First-principles data

Mg3ZnO4 (Pm-3m); PBEsol (remark: doubtful: it includes the strain energy of another functional's geometry); relative energy vs. the R$\bar{3}$m polymorph: -5.54 meV per atom
HgMg$_{2}$SeTe$_{2}$ (P3m1), biaxially strained by +1.2% in the (0001) plane; PBEsol; E$_{strain}$: 1.997 meV per atom; half-trace of the in-plane stress tensor (compression negative): 0.856 GPa
ordered Ta$_{1.5}$Nb$_{1.5}$Si (R32); PBEsol; density of states within about 0.2 eV of the Fermi energy: 1.136 states/eV per atom
WHfS₄ (P6̄m2), in the unit cell of WVS₄; PBE+D3(BJ); mean nearest-neighbour (NN) spacing: 2.434 angstrom; average Hf-site bond length (6 nearest neighbors): 2.468 angstrom